AlZnBO4 (space group I-4), -0.8% biaxial strain parallel to (001)
functional: PET-OMAD-S (machine-learned potential)
elastic strain energy: 0.689 meV per atom
mean in-plane normal stress in the tension-positive convention: -1.358 GPa

gamma-InSe, +2.4% biaxial strain parallel to (0001)
functional: r²SCAN+D3(BJ)
elastic strain energy: 8.430 meV per atom
mean in-plane normal stress in the tension-positive convention: 1.866 GPa

TaSc2LiO6 (space group R3), +2.25% biaxial strain parallel to (0001)
functional: optPBE-vdW
elastic strain energy: 10.52 meV per atom
mean in-plane normal stress in the tension-positive convention: 6.459 GPa

ordered Ta0.5Nb0.5SiC2 (space group P3m1), -4.5% equibiaxial strain in (10-10), other strain components zero
functional: TM
elastic strain energy: 85.87 meV per atom
mean in-plane normal stress in the tension-positive convention: -27.49 GPa

La4S2TeSeH4 (space group C2/m), +2.4% biaxial strain parallel to (001)
functional: DFT-PBEsol
elastic strain energy: 10.87 meV per atom
mean in-plane normal stress in the tension-positive convention: 3.681 GPa

Sr2GeO4 (space group I4/mmm), +1.5% equibiaxial strain in (001), other strain components zero
functional: DFT-PBEsol
elastic strain energy: 4.518 meV per atom
mean in-plane normal stress in the tension-positive convention: 3.928 GPa

Al3PSb2 (space group I-4m2), +0.5% biaxial strain in the (110) plane
functional: DFT-r2SCAN
elastic strain energy: 0.416 meV per atom
mean in-plane normal stress in the tension-positive convention: 0.504 GPa

ordered In0.8Al0.2N (space group R3m), under uniaxial strain of -3% in the [1-100] direction
functional: DFT-PBEsol
elastic strain energy: 6.318 meV per atom
σ_uniaxial (tensile > 0): -4.506 GPa

ZnIn2SnO6 (space group R3), +1.2% uniaxial strain along [0001]
functional: r²SCAN+rVV10
elastic strain energy: 0.910 meV per atom
σ_uniaxial (tensile > 0): 2.050 GPa

Pd3NbMg2 (space group P4/mmm), +2% biaxial strain parallel to (100)
functional: N12
remark: doubtful
elastic strain energy: 8.712 meV per atom

Pd3Sc2Mg (space group P4/mmm), under uniaxial strain of +3.6% in the [110] direction
functional: DFT-r2SCAN
elastic strain energy: 8.867 meV per atom
σ_uniaxial (tensile > 0): 4.473 GPa

ordered ZrMoAl0.75Ga0.25 (space group Amm2), -2.4% biaxial strain parallel to (001)
functional: DFT-HSE06
remark: doubtful
elastic strain energy: 20.43 meV per atom

IrLiSe2 (space group R-3m), +3% equibiaxial strain in (11-20), other strain components zero
functional: DFT-PBEsol
elastic strain energy: 13.38 meV per atom
mean in-plane normal stress in the tension-positive convention: 3.694 GPa

Ac2SeSBr2 (space group P-4m2), +1% biaxial strain parallel to (001)
functional: r²SCAN+D3(BJ)
elastic strain energy: 2.192 meV per atom
mean in-plane normal stress in the tension-positive convention: 1.071 GPa

ordered Ba0.25Ca0.75Ge2 (space group R32), under uniaxial strain of -4.5% in the [0001] direction
functional: N12
elastic strain energy: 12.01 meV per atom
σ_uniaxial (tensile > 0): -3.485 GPa

ordered AlP0.25As0.5Sb0.25 (space group P-42m), under uniaxial strain of -1.2% in the [110] direction
functional: DFT-PBEsol
elastic strain energy: 1.102 meV per atom
σ_uniaxial (tensile > 0): -1.218 GPa

ordered Cd0.2Hg0.8Se0.2Te0.8 (space group R3m), +1.5% biaxial strain parallel to (11-20)
functional: DFT (LDA)
elastic strain energy: 3.339 meV per atom
mean in-plane normal stress in the tension-positive convention: 1.110 GPa

Ni5Pt (space group P-6m2), +0.75% biaxial strain parallel to (0001)
functional: MEAM (force field)
elastic strain energy: 1.680 meV per atom
mean in-plane normal stress in the tension-positive convention: 2.955 GPa

ordered Cd0.25Hg0.25Zn0.5S (space group R3m), under uniaxial strain of -4.5% in the [11-20] direction
functional: DFT (LDA)
elastic strain energy: 9.403 meV per atom
σ_uniaxial (tensile > 0): -3.116 GPa

ordered Mg0.2Hg0.8S0.2Te0.8 (space group Imm2), under uniaxial strain of -1% in the [001] direction
functional: DFT-PBEsol
elastic strain energy: 0.198 meV per atom
σ_uniaxial (tensile > 0): -0.196 GPa

ordered Mg0.5Zn0.5O (space group R3m), +3.6% equibiaxial strain in (10-10), other strain components zero
functional: DFT-r2SCAN
elastic strain energy: 28.22 meV per atom
mean in-plane normal stress in the tension-positive convention: 10.01 GPa

InYGe2O7 (space group C2), +2% equibiaxial strain in (001), other strain components zero
functional: r²SCAN+rVV10+SOC
elastic strain energy: 10.11 meV per atom
mean in-plane normal stress in the tension-positive convention: 5.884 GPa

MgZnSe2 (space group P3m1), -3% uniaxial strain along [0001], other dimensions held
functional: DFT-r2SCAN
elastic strain energy: 7.226 meV per atom
σ_uniaxial (tensile > 0): -3.107 GPa

ordered MgSe0.5Te0.5 (space group P4/mmm), +2.25% shear, axes [100] and [001]
functional: MACE-MPA-0 (machine-learned potential)
elastic strain energy: 1.221 meV per atom
σ_shear: 0.729 GPa

NiPd2Sc3 (space group P4/mmm), -3% axial strain along [110] at fixed cross-section
functional: DFT (LDA)
remark: doubtful
elastic strain energy: 9.270 meV per atom

ZnO, -2.25% biaxial strain parallel to (10-10)
functional: PET-MAD-S 1.6 (machine-learned potential)
elastic strain energy: 6.522 meV per atom
mean in-plane normal stress in the tension-positive convention: -3.936 GPa

Sn2Ca (space group P-3m1), +4.5% axial strain along [11-20] at fixed cross-section
functional: DFT-PBEsol
remark: doubtful
elastic strain energy: 11.34 meV per atom

Mg3ZnO4 (space group P-6m2), +0.75% biaxial strain in the (0001) plane
functional: PET-OMat-S (machine-learned potential)
elastic strain energy: 0.909 meV per atom
mean in-plane normal stress in the tension-positive convention: 1.645 GPa

ordered WS0.75Se1.25 (space group P3m1), +2.4% biaxial strain parallel to (0001)
functional: GFN1-xTB (tight binding)
elastic strain energy: 13.36 meV per atom
mean in-plane normal stress in the tension-positive convention: 4.740 GPa

Cu2MgSiS4 (space group Pmn21), -2.4% biaxial strain parallel to (010)
functional: DFT-r2SCAN
elastic strain energy: 9.060 meV per atom
mean in-plane normal stress in the tension-positive convention: -3.229 GPa

wurtzite GaP (space group P63mc), -0.8% uniaxial strain along [11-20]
functional: DFT-r2SCAN
elastic strain energy: 0.666 meV per atom
σ_uniaxial (tensile > 0): -1.241 GPa

MgSiO3 post-perovskite (space group Cmcm), +1% uniaxial strain along [010]
functional: r²SCAN+D4
elastic strain energy: 1.047 meV per atom
σ_uniaxial (tensile > 0): 4.151 GPa